First-principles data

Compound; Space group; Case; Functional; Theoretical band gap [eV]; measured
monoclinic Ta₂ZnO₆; C2; +2.4% equibiaxial strain in (001); HSE; 5.21; unstrained Ta2ZnO6 (Pbcn): band gap 4.36 eV
monoclinic Pt₂SnTiS₈; C2/m; -; r²SCAN; 0.58; -